Calculated properties

At the DFT (r2SCAN) level, tetragonal ScMgSn$_4$ (I4/mcm, #140) shows an imaginary part of the interband dielectric function at 3 eV of 19 and an imaginary part of the interband dielectric function at 5 eV of 5.8.

At the DFT (r2SCAN) level, hexagonal YPtGe (P-6m2, #187) shows an imaginary part of the interband dielectric function at 3 eV of 6.8 and an imaginary part of the interband dielectric function at 5 eV of 8.7.

At the DFT (r2SCAN) level, tetragonal CaPt$_3$Ge (P4mm, #99) shows an imaginary part of the interband dielectric function at 3 eV of 12 and an imaginary part of the interband dielectric function at 5 eV of 4.7.

At the DFT (r2SCAN) level, rhombohedral Mg$_4$Ag$_2$Ga (R-3m, #166) shows an imaginary part of the interband dielectric function at 3 eV of 5.5 and an imaginary part of the interband dielectric function at 5 eV of 1.7.

At the DFT (r2SCAN) level, tetragonal HfRu$_2$RhB (P4/mmm, #123) shows an imaginary part of the interband dielectric function at 3 eV of 28 and an imaginary part of the interband dielectric function at 5 eV of 12.

According to DFT (r2SCAN), Mg3Sn (P63/mmc) has an imaginary part of the interband dielectric function at 0.5 eV of 65, an imaginary part of the interband dielectric function at 0.75 eV of 58, an imaginary part of the interband dielectric function at 1 eV of 48, an imaginary part of the interband dielectric function at 1.25 eV of 43, an imaginary part of the interband dielectric function at 1.5 eV of 53 and an imaginary part of the interband dielectric function at 2 eV of 27.

According to r2SCAN+rVV10, rhombohedral InTi$_3$Se$_6$ (R-3, #148) has an imaginary part of the interband dielectric function at 3 eV of 6.4 and an imaginary part of the interband dielectric function at 5 eV of 9.8.

According to DFT (r2SCAN), hexagonal La$_2$RhPtP$_2$ (P-6m2, #187) has an imaginary part of the interband dielectric function at 0.5 eV of 43, an imaginary part of the interband dielectric function at 0.75 eV of 34, an imaginary part of the interband dielectric function at 1 eV of 28, an imaginary part of the interband dielectric function at 1.25 eV of 22, an imaginary part of the interband dielectric function at 1.5 eV of 14 and an imaginary part of the interband dielectric function at 2 eV of 9.1.

At the DFT (r2SCAN) level, Pt3Zn (C2/m) shows an imaginary part of the interband dielectric function at 0.5 eV of 95, an imaginary part of the interband dielectric function at 0.75 eV of 59, an imaginary part of the interband dielectric function at 1 eV of 40, an imaginary part of the interband dielectric function at 1.25 eV of 32, an imaginary part of the interband dielectric function at 1.5 eV of 27 and an imaginary part of the interband dielectric function at 2 eV of 19.

At the DFT (r2SCAN) level, Sc6GeTe3Se2 (C2/m) shows an imaginary part of the interband dielectric function at 3 eV of 6.9 and an imaginary part of the interband dielectric function at 5 eV of 7.9.

At the r2SCAN+rVV10 level, Mo2Te3Se (Pm) shows an imaginary part of the interband dielectric function at 3 eV of 15 and an imaginary part of the interband dielectric function at 5 eV of 11.

At the DFT (r2SCAN) level, Sc2ZnGa3 (Fmmm) shows an imaginary part of the interband dielectric function at 3 eV of 17 and an imaginary part of the interband dielectric function at 5 eV of 12.

According to DFT (r2SCAN), orthorhombic Sc$_4$AlSnN (Cmcm, #63) has an imaginary part of the interband dielectric function at 3 eV of 13 and an imaginary part of the interband dielectric function at 5 eV of 9.3.

At the DFT (r2SCAN) level, Sc4ZnGeC2 (P-6m2) shows an imaginary part of the interband dielectric function at 3 eV of 8.0 and an imaginary part of the interband dielectric function at 5 eV of 5.7.

At the DFT (r2SCAN) level, rhombohedral Sr$_3$Pd$_7$Si$_2$ (R-3m, #166) shows an imaginary part of the interband dielectric function at 0.5 eV of 69, an imaginary part of the interband dielectric function at 0.75 eV of 43, an imaginary part of the interband dielectric function at 1 eV of 33, an imaginary part of the interband dielectric function at 1.25 eV of 20, an imaginary part of the interband dielectric function at 1.5 eV of 16 and an imaginary part of the interband dielectric function at 2 eV of 15.

At the DFT (r2SCAN) level, cubic ScIn$_7$ (Fm-3m, #225) shows an imaginary part of the interband dielectric function at 3 eV of 10 and an imaginary part of the interband dielectric function at 5 eV of 2.4.